| Formula | Space group | Case | Theory | Mean distance to the closest neighbouring atom [Å] | z_max − z_min of the slab's atomic positions [Å] | Closest atom–atom distance [Å] |
|---|---|---|---|---|---|---|
| cubic Ru2FeSi (ruthenium iron silicide) | Fm-3m | (110) surface, t_film = 8.3 Å | DFT (PBE) | 2.507 | 6.400 | 2.458 |